We ran DFT-PBEsol on tetragonal RhW (No. 123) and found that its (ρλ)_avg over directions is 7.628 10⁻¹⁶ Ω m², its bulk resistivity × MFP, basal plane is 7.280 10⁻¹⁶ Ω m², its ρλ figure of merit for c-axis transport is 8.435 10⁻¹⁶ Ω m², its ν_VRH is 0.274, its longitudinal sound speed in the polycrystalline material is 5.781 km s⁻¹ and its transverse sound velocity vt of the polycrystalline aggregate is 3.225 km s⁻¹.
We ran DFT-PBEsol on tetragonal GaPdLa₂ (No. 123) and found that its (ρλ)_avg over directions is 18.80 10⁻¹⁶ Ω m², its bulk resistivity × MFP, basal plane is 18.70 10⁻¹⁶ Ω m², its ρλ figure of merit for c-axis transport is 19.02 10⁻¹⁶ Ω m², its ν_VRH is 0.373, its longitudinal sound speed in the polycrystalline material is 3.469 km s⁻¹ and its transverse sound velocity vt of the polycrystalline aggregate is 1.561 km s⁻¹.
We ran DFT-PBEsol on rhombohedral NiYGe₂ (No. 166) and found that its (ρλ)_avg over directions is 17.05 10⁻¹⁶ Ω m², its bulk resistivity × MFP, basal plane is 17.59 10⁻¹⁶ Ω m², its ρλ figure of merit for c-axis transport is 16.07 10⁻¹⁶ Ω m², its ν_VRH is 0.303, its longitudinal sound speed in the polycrystalline material is 5.065 km s⁻¹ and its transverse sound velocity vt of the polycrystalline aggregate is 2.692 km s⁻¹.
When NbPt2Al (P4/mmm) is calculated with DFT-PBEsol, the (ρλ)_avg over directions is 8.778 10⁻¹⁶ Ω m², the bulk resistivity × MFP, basal plane is 7.816 10⁻¹⁶ Ω m², the ρλ figure of merit for c-axis transport is 11.65 10⁻¹⁶ Ω m², the ν_VRH is 0.341, the longitudinal sound speed in the polycrystalline material is 4.900 km s⁻¹ and the transverse sound velocity vt of the polycrystalline aggregate is 2.408 km s⁻¹.
When tetragonal Cu₂Mo (No. 139) is calculated with DFT-PBEsol, the (ρλ)_avg over directions is 6.616 10⁻¹⁶ Ω m², the bulk resistivity × MFP, basal plane is 5.453 10⁻¹⁶ Ω m², the ρλ figure of merit for c-axis transport is 11.54 10⁻¹⁶ Ω m², the ν_VRH is 0.342, the longitudinal sound speed in the polycrystalline material is 5.562 km s⁻¹ and the transverse sound velocity vt of the polycrystalline aggregate is 2.728 km s⁻¹.
When rhombohedral ZnAu₂Sr (No. 166) is calculated with optPBE-vdW, the (ρλ)_avg over directions is 14.50 10⁻¹⁶ Ω m², the bulk resistivity × MFP, basal plane is 11.37 10⁻¹⁶ Ω m², the ρλ figure of merit for c-axis transport is 32.24 10⁻¹⁶ Ω m², the ν_VRH is 0.326, the longitudinal sound speed in the polycrystalline material is 2.947 km s⁻¹ and the transverse sound velocity vt of the polycrystalline aggregate is 1.496 km s⁻¹.
When Cu4Pt (C2/m) is calculated with DFT-PBEsol (remark: doubtful: it relaxed to a cell whose proportions differ from the given one's by over 8%), the (ρλ)_avg over directions is 9.267 10⁻¹⁶ Ω m², the bulk resistivity × MFP, basal plane is 8.969 10⁻¹⁶ Ω m², the ρλ figure of merit for c-axis transport is 9.927 10⁻¹⁶ Ω m², the ν_VRH is 0.361, the longitudinal sound speed in the polycrystalline material is 4.676 km s⁻¹ and the transverse sound velocity vt of the polycrystalline aggregate is 2.178 km s⁻¹.
When tetragonal AgLa₃ (No. 123) is calculated with DFT-PBEsol, the (ρλ)_avg over directions is 10.67 10⁻¹⁶ Ω m², the bulk resistivity × MFP, basal plane is 9.672 10⁻¹⁶ Ω m², the ρλ figure of merit for c-axis transport is 13.46 10⁻¹⁶ Ω m², the ν_VRH is 0.278, the longitudinal sound speed in the polycrystalline material is 2.817 km s⁻¹ and the transverse sound velocity vt of the polycrystalline aggregate is 1.563 km s⁻¹.
We ran DFT-PBEsol on rhombohedral CdCu₂Sr (No. 166) and found that its (ρλ)_avg over directions is 12.33 10⁻¹⁶ Ω m², its bulk resistivity × MFP, basal plane is 9.991 10⁻¹⁶ Ω m², its ν_VRH is 0.324, its longitudinal sound speed in the polycrystalline material is 3.542 km s⁻¹, its transverse sound velocity vt of the polycrystalline aggregate is 1.806 km s⁻¹ and its elastic Debye temperature θD is 214.9 K.
When tetragonal AlCu₂Ni (No. 139) is calculated with DFT-PBEsol, the (ρλ)_avg over directions is 7.134 10⁻¹⁶ Ω m², the bulk resistivity × MFP, basal plane is 7.556 10⁻¹⁶ Ω m², the ρλ figure of merit for c-axis transport is 6.417 10⁻¹⁶ Ω m² and the ν_VRH is 0.348.
We ran DFT-PBEsol on tetragonal AlMgY₂ (No. 123) and found that its (ρλ)_avg over directions is 22.59 10⁻¹⁶ Ω m², its bulk resistivity × MFP, basal plane is 22.35 10⁻¹⁶ Ω m², its ρλ figure of merit for c-axis transport is 23.11 10⁻¹⁶ Ω m², its ν_VRH is 0.252, its longitudinal sound speed in the polycrystalline material is 5.041 km s⁻¹ and its transverse sound velocity vt of the polycrystalline aggregate is 2.903 km s⁻¹.
We ran DFT-PBEsol on HfPdIn2 (P4/mmm) and found that its (ρλ)_avg over directions is 14.94 10⁻¹⁶ Ω m², its bulk resistivity × MFP, basal plane is 15.11 10⁻¹⁶ Ω m², its ρλ figure of merit for c-axis transport is 14.61 10⁻¹⁶ Ω m², its ν_VRH is 0.327, its longitudinal sound speed in the polycrystalline material is 4.056 km s⁻¹ and its transverse sound velocity vt of the polycrystalline aggregate is 2.058 km s⁻¹.